Simulation summary

When the (100) surface plane of Zn<sub>2</sub>SeS (Pmn2<sub>1</sub>) (7.8 Å slab) is calculated with hybrid DFT (HSE06), the conduction band minimum below the vacuum level is 3.07 eV. When Zn<sub>7</sub>InS<sub>8</sub> (P3m1) (middle one of the dopant pairs) is calculated with hybrid DFT (HSE06) (remark: doubtful: the moment doesn't fit the electron count, so bands are partly filled on this k-mesh), the calculated maximum bandgap in the neighbourhood of the Fermi energy is 2.104 eV, the calculated energy gap between occupied and unoccupied states is 0.000 eV, the M<sub>tot</sub> per cell is 1 μB and the max. atomic spin moment m<sub>s</sub> is 0.237 μB. We ran DFT (r2SCAN) on Te substituting for Sb (site 1 of 3) in In2AsSb (P3m1) (1 in 9) (remark: doubtful) and found that its substitution energy is -0.17 eV. We ran r²SCAN+D3(BJ) on the Mg<sub>Al</sub> defect in InAlO<sub>3</sub> (P6<sub>3</sub>/mmc) (substituted fraction x = 1/6) and found that its substitution energy is 3.07 eV. We ran DFT-PBEsol on the Sn<sub>P</sub> defect in wurtzite GaP (P6<sub>3</sub>mc) (substituted fraction x = 1/18) and found that its lattice constant a is 3.847 Å, its unit-cell parameter c is 6.388 Å, its average bond length at the dopant site (4 nearest neighbors) is 2.542 Å and its per-atom volume change ΔV/V<sub>0</sub> is 1.988 %. When the Au<sub>Li</sub>[0] defect (next to 3 As, 4 Au, 3 Ga and 4 Li) in Li<sub>4</sub>Au<sub>2</sub>GaAs (R3m) (32-site supercell, all Δμ = 0 relative to the elemental phases) is calculated with DFT-PBEsol, the E<sub>form</sub> is 0.86 eV. We ran DFT-PBE on the (001) surface of rutile VO2 (P42/mnm) (7.1 Å film) and found that its electronic DOS in a window of about ±0.2 eV centered on the Fermi energy is 0.453 states/eV per atom, its degree of spin polarisation around E<sub>F</sub> is 95.31 % and its max. atomic spin moment m<sub>s</sub> is 0.992 μB. When the (110) surface plane of CrCo (P4/mmm) (6.9 Å slab) is calculated with DFT-PBEsol (remark: doubtful), the nearest-neighbor distance averaged over all atoms is 2.355 Å, the film thickness measured between the outermost atomic centers is 5.038 Å and the minimum atomic pair distance r<sub>min</sub> is 2.334 Å.